First-principles data

A neutral O vacancy (site 5 of 6) in HfZr3O8 in Pmm2 (24-atom cell, from the pure elements) was studied in MACE-MPA-0+D3(BJ) (machine-learned potential), where its formation energy E_f equals 5.87 eV.
The v_N (q = 0) defect (site 1 of 4) in alpha-trigermanium tetranitride (supercell of 28 atoms) was studied in DFT-PBE (remark: doubtful), where its total spin magnetic moment of the cell equals 0.499 μB and its max. atomic spin moment ms equals 0.097 μB.
The Sn_Al defect in MoAlB (molybdenum aluminum boride) in C2/c, No. 15 (1 in every 10 substituted) was studied in DFT-PBEsol, where its unit cell dimension a equals 3.204 angstrom, its unit-cell edge length b equals 14.04 angstrom, its lattice parameter c equals 3.116 angstrom, its ⟨dNN⟩ at the dopant site equals 2.474 angstrom and its relative variation of the volume per atom equals 1.753 %.
Sn2GeSi5 in Cm was studied in PET-OMAD-S (machine-learned potential), where its G_VRH equals 34.49 GPa and its Hill Young's modulus EH equals 88.60 GPa.
The (110) surface of Co-Ni-Cu compound CoNiCu in I4mm, No. 107 (8.7 Å thick film) was studied in DFT-r2SCAN, where its WF equals 4.64 eV.
Within DFT (LDA), YGaO3 in R3c is found to have a formation enthalpy of -3.01 eV/atom.
Within HSE06@PBE, a sheet of PbZrBr6 in P312 (1 layer) is found to have a calculated band-gap energy of 4.03 eV.
Within SCAN, the (10-10) surface of 4H-carborundum (hydrogen-terminated film, 10.7 Å thick) (remark: doubtful: it includes the strain energy of another functional's geometry) is found to have a γ (relative to bulk and molecular H2) of -0.029 J m⁻².